At the HSE level, Si hopping along Si⁰-Ge(for Si²⁺)-O at a Si(110)/SiO2 interface, model D (entry 25: Si-Si 2.35 Å, Si-O-Si 134°) shows a formation energy relative to the atom in crystalline Si of 2.68 eV and an energy change in the hop of -0.0694 eV.
At the PET-MAD (a learned potential, unrelaxed) level, a-Ti0.50Ge0.50/Ge contact sample 1 with interstitial B in the film (site 2, neighbors: 1 Ti, 2 Ge) shows a segregation energy from the bulk of 1.24 eV.
According to LDA (CP2K, on a learned potential's structure), a Σ3(112) grain boundary in Mo with C in hole 1 has a specific resistance of 0.9992 fΩ m².
According to r²SCAN (our DFT code, relaxing), the Rh Σ11(113) GB with S substituted at its most open site has a segregation energy per defect of -0.998 eV, a boundary energy of -0.844 J/m², an excess volume of 1.21 Å and a specific resistance of 0.5623 fΩ m².
According to LDA (Quantum ESPRESSO, on a learned potential's structure), a (11-21) grain boundary in Ru has a boundary energy of 1.09 J/m².
At the PET-MAD (a learned potential, grain ang: 18, relaxed ang: 12) level, the Cu Σ11(113) grain boundary with O at interstitial sites 1 and 2 shows a segregation energy per defect of -0.7 eV, a boundary energy of -1.77 J/m² and an excess volume of 1.69 Å.
According to HSE, Ga migration along the Si⁰-Si³⁺-O path at a rough Si(001)/SiO2 interface (entry 2, Si-Si bond length 2.27 Å, Si-O-Si angle 124°) in the +1 charge state has a formation energy relative to the atom in crystalline Si and a host with the same charge of -1.20 eV, an energy change in the hop of 3.79 eV and a migration barrier of 5.13 eV.
At the r²SCAN (VASP) level, O2 on clean Co(0001) under +6% strain shows a O2 dissociation barrier of 0.00 eV, a O2 dissociative adsorption energy of -5.92 eV and a work function before O2 arrives of 4.55 eV.